Relaxed structures from a DFT study of the gas-phase protolysis MoO2Br2 + CH3SH → MoO2(CH3S)Br + HBr

They can include metastable forms and fragments. Learned potentials proposed many of the starting structures.

A free molecule (1 Br, 1 C, 3 H, 1 Mo, 2 O and 1 S atoms, singlet), relaxed in ωB97X-D3(BJ):
9
pbc="F F F"
Mo -0.947 0.695 -0.969
Br -0.338 -0.613 -2.89
C 0.981 -0.557 1.116
H 1.89 -0.563 1.733
H 0.101 -0.731 1.75
H 1.062 -1.349 0.36
S 0.876 1.086 0.342
O -2.053 -0.142 -0.042
O -1.572 2.174 -1.4

The reactants' complex (2 Br, 1 C, 4 H, 1 Mo, 2 O and 1 S atoms, singlet), relaxed in ωB97X-D3(BJ):
11
pbc="F F F"
Mo -1.115 1.126 0.241
Br -2.808 2.667 1.023
Br -2.379 0.758 -1.866
O 0.292 2.019 0.332
O -1.086 -0.055 1.418
C 1.592 -1.053 0.102
H 2.23 -0.188 0.326
H 1.07 -1.368 1.014
H 2.203 -1.866 -0.312
S 0.408 -0.487 -1.132
H -0.406 -1.554 -1.146
